| compound | symmetry | case | functional | remark | result |
|---|---|---|---|---|---|
| Fr1 I2 K1 | R-3m | +3% biaxial strain in the (0001) plane, other dimensions held | r²SCAN | - | average nearest-neighbor distance 3.759 Å; shortest K–neighbor distance in the first coordination shell 3.683 Å; longest K–neighbour distance in the first coordination sphere 3.683 Å |
| Ac1 Ag2 B1 S2 Se2 | C2 | - | r²SCAN | - | formation energy from the elements -0.95 eV per atom |
| Sn2As2Te5 | P-3m1 | - | rVV10 | - | V/N 31.3 Å3/atom |
| Ba8 Cd1 Zn3 | C2/m | - | GGA-PBEsol | - | D(E) averaged from about 0.4 eV below to about 0.4 eV above E_F 1.002 states/eV per atom; VRH shear modulus G 10.69 GPa; Young's modulus (Voigt–Reuss–Hill average) 26.24 GPa; maximum zone-centre phonon frequency ω_max of the modelled cell 103.0 cm-1; ΔH_mix relative to Ba2Zn (I4/mmm) and Ba2Cd (I4/mmm) 3.045 meV/atom; polycrystalline Poisson's ratio ν (Hill average) 0.228 |
| D022 TaNi3 | - | -2.4% biaxial strain in the (001) plane | LDA+SOC | - | computed bandgap energy 0.00 eV |
| Mg1 O2 Zn1 | R3m | +1.2% biaxial strain in the (10-10) plane | MS-B86bl | - | V/N 12.4 Å3/atom |
| K2OsO2BrCl3 | Fmm2 | - | MS0 | doubtful | electron effective mass m* 5.79 mₑ |
| Cd5 Hg2 S6 Se1 | Imm2 | -1% uniaxial strain along [100] | Stillinger-Weber (force field) | - | V/N 25.2 Å3/atom |